Compound, Symmetry, Case, expt., Functional, Result
GaNdNi, P4/nmm, -, -, r²SCAN, density 7.47 g/cm³; states at Fermi level 0.666 per eV per atom
Cu3Mg16O19, R-3, -, -, r2SCAN+U, density 4.14 g/cm³; energy above competing phases 24 meV/atom
Nb2O5, C2/c, -, "Nb2O5 (phase not stated): density = 4.46 g/cm³, cohesive energy = 6.79 eV per atom", r²SCAN, density 4.52 g/cm³; energy above competing phases 16 meV/atom; cohesive energy 6.74 eV/atom
BaHf4N6, Cmmm, -, -, r²SCAN, density 8.52 g/cm³; energy above competing phases 41 meV/atom; cohesive energy 6.83 eV/atom
C3S6Zr7, P-31m, -, -, r²SCAN, density 5.14 g/cm³; energy above competing phases -1 meV/atom; cohesive energy 6.63 eV/atom; states at Fermi level 0.22 per eV per atom
GeLa2O2Zn, P63/mmc, -, -, r²SCAN, density 6.39 g/cm³; energy above competing phases -22 meV/atom; cohesive energy 5.51 eV/atom
O6TiW2, P21/c, non-spin-polarized, -, r²SCAN, density 8.77 g/cm³; cohesive energy 6.65 eV/atom
ordered Mg0.75Cd1.25HfO4, C2, -, -, r2SCAN+rVV10, density 7.27 g/cm³; cohesive energy 5.72 eV/atom
N15Nb4O4Ti13, P-3m1, non-spin-polarized, -, r²SCAN, density 5.73 g/cm³; cohesive energy 6.66 eV/atom; states at Fermi level 0.385 per eV per atom
CuO4Re, P21/c, -, CuO4Re (phase not stated): density = 5.7 g/cm³, r2SCAN+U+rVV10, density 7.50 g/cm³
ordered Cs0.5Li0.5Sn, Fd-3m, -, -, r2SCAN+rVV10, density 4.22 g/cm³; energy above competing phases 37 meV/atom; cohesive energy 2.70 eV/atom
NaSiSe2, P2/c, -, -, r²SCAN, density 3.38 g/cm³; energy above competing phases 23 meV/atom; cohesive energy 3.55 eV/atom